Calculated properties

InGaSeS₂ (No. 36) by hybrid DFT (HSE06) → calculated band gap 2.64 eV
BaZn₂O₃ (No. 36) by r2SCANh → calculated band gap 3.29 eV